Computed values

crystal; space group; system; method; remark; result
L21 ScPd2Al; -; (1 1 0) face, slab thickness = 4.5 Å; r2SCAN; -; "average nearest-neighbour interatomic distance 2.597 Å; distance between the top and bottom atomic planes of the slab 2.474 Å; minimum interatomic distance 2.588 Å"
tetragonal Gd2CoAl4Ge2; I4/mmm; (1 0 0) face, slab thickness = 4.1 Å; r2SCAN+SOC; -; vacuum work function 3.63 eV
monoclinic ZrSc2Ir6Co3; C2/m; -; r2SCAN+rVV10; -; "DOS within ~0.4 eV of EF 0.869 states/eV per atom; spin polarization around the Fermi energy -10.66 %; largest atomic spin magnetic moment 2.029 Bohr magnetons"
trigonal Y3Zr2N4; P-3m1; neutral Zr monovacancy, 36-atom cell, μi = μi(pure element); HSE06; doubtful: it includes the strain energy of another functional's geometry; defect formation energy 4.91 eV
trigonal CoAl5; P-3m1; -; HSE06; doubtful: it includes the strain energy of another functional's geometry; enthalpy of formation -0.07 eV per atom
monoclinic Ca3Cu3Zn8; C2/m; neutral Zn monovacancy (5-fold site), 28-atom cell, μi = μi(pure element); SevenNet-0 (machine-learned potential); -; defect formation energy 0.85 eV
tetragonal IrAl3; P42/mnm; Fe atom occupying an Ir lattice site, 1-in-8 replacement; HSE06; -; computed highest occupied to lowest unoccupied eigenvalue gap 0.000 eV
CaPd2Ag4; I4/mmm; neutral Ag-on-Pd antisite, 28-atom cell, from the pure elements; r2SCAN+SOC; doubtful: it includes the strain energy of another functional's geometry; defect formation energy 0.29 eV
Y5RuAg4; -; (101) film, about 10 Å thick (on the ordered crystal's own axes), with Zn for the outermost Ag; PBEsol; -; DOS within ~0.2 eV of EF 0.886 states/eV per atom
V3RuNi3Si5; R3m; -; r2SCAN+rVV10; -; "DOS within ~0.4 eV of EF 0.443 states/eV per atom; spin polarization around the Fermi energy 7.44 %; largest atomic spin magnetic moment 0.939 Bohr magnetons"
InGa3NAs3; Pm; neutral Ga vacancy (next to 4 As), 32-atom cell; r2SCAN; -; DOS within ~0.4 eV of EF 0.097 states/eV per atom
trigonal MgYAl; P31m; Ge atom occupying an Al lattice site (next to 3 Mg and 6 Y), 1-in-9 replacement; r2SCAN; -; ΔE_sub -1.07 eV
rhombohedral Mg4Au3In; R-3m; (10-10) face, slab thickness = 6.8 Å; HISS; doubtful: it includes the strain energy of another functional's geometry; surface energy σ 0.87 J/m^2
cubic CaHF; F-43m; -; r2SCAN0; -; median optical transition energy E_med 11.65 eV
rhombohedral InGa2P3; R3; -; DD-RSH-CAM; -; "computed max. energy gap near EF 1.827 eV; computed highest occupied to lowest unoccupied eigenvalue gap 1.827 eV"
tetragonal Sr2Pt4Zn3In; P-4m2; neutral antisite In on the Sr sublattice, calculated in a cell of 30 atoms; PBEsol; -; DOS within ~0.4 eV of EF 0.348 states/eV per atom